Computed values

Compound	Space group	System	Functional	Remark	Result
tetragonal SiS₂	I4̄2d	+1.6% biaxial (001) strain at constant perpendicular cell length	PET-OMat-S (machine-learned potential)	-	energy relative to the unstrained cell 1.629 meV/atom; mean in-plane stress, positive in tension 0.680 GPa
CuLuSe₂	R3̄m	-	r²SCAN	without LO-TO splitting	highest zone-center phonon 318 cm-1
HfAg₂BaS₄	I222	-	PET-OMat-S+D3(BJ) (machine-learned potential)	-	shear modulus (Hill average) 11.15 GPa; Young's modulus (Hill average) 30.68 GPa; highest zone-centre vibration of the computed cell 362.3 cm⁻¹; Poisson's ratio (Hill average) 0.376; longitudinal speed of sound in a polycrystal 3.159 km/s; transverse speed of sound in a polycrystal 1.410 km/s
ZnNb₃	Pm3̄m	lattice parameters set to Zr₃Zn values	PBEsol+DMFT	-	largest lasting moment of a d shell in the paramagnet 0.264 μB; largest instantaneous moment of a d shell 1.800 μB; mass enhancement of the quasiparticles 1.211
FeOsP₄	P2/m	-	M05	-	calculated band gap 2.0 eV
Pt₂MgSi	I4/mmm	-	r²SCAN	-	density 12.62 g/cm³; mean distance to the nearest neighbour 2.697 Å; lattice constant a 4.031 Å; lattice constant c 7.170 Å; mean distance from the Si site to its 12 nearest neighbours 2.748 Å
BaPtZn2Si	I4mm	-	LDA	-	lowest optical phonon at the zone centre (negative if imaginary) 77.27 cm⁻¹
Ag3In2GaTe6	C2	-	SevenNet-0 (machine-learned potential)	-	transverse speed of sound in a polycrystal 1.329 km/s; elastic Debye temperature 137.7 K
SnHgAgCuSe₂Te₂	C2	+1.6% biaxial (010) strain at constant perpendicular cell length	GGA-PBEsol	-	lowest optical phonon at the zone centre (negative if imaginary) 26.83 cm⁻¹
MgHgO2	R-3m	-	DD-RSH-CAM	-	calculated band gap 4.2 eV
ordered AlSb₀.₅As₀.₅	P4/mmm	-	RPA@r2SCAN	doubtful: the cell and its end members may not have kept one structure	energy of mixing from AlAs and AlSb in the Fm-3m structure 70.00 meV/atom
Zn2STe	P3m1	-1.2% biaxial strain in the (11-20) plane	HSE	-	lattice constant a 4.068 Å; lattice constant c 19.86 Å; density 5.027 g/cm³; mean distance to the nearest neighbour 2.426 Å; shortest distance from S to its first shell of neighbours 2.322 Å; longest distance from S to its first shell of neighbours 2.455 Å
IrMoNbTi	F4̄3m	-	BEEF-vdW	-	density of states within about 0.2 eV of the Fermi level 0.424 states/eV per atom; mean Fermi velocity 3.755 10⁵ m/s
Ni₁₀FeMn	C2/m	-	GGA-PBEsol	-	formation energy -0.1 eV/atom
ScMn2Si2	I4/mmm	on the lattice of ErMn2Si2	MACE-MPA-0 (machine-learned potential)	without LO-TO splitting	highest zone-center phonon 357 cm-1
InCuZr	P6₃mc	-	HSE12s	-	density of states within about 0.2 eV of the Fermi level 0.243 states/eV per atom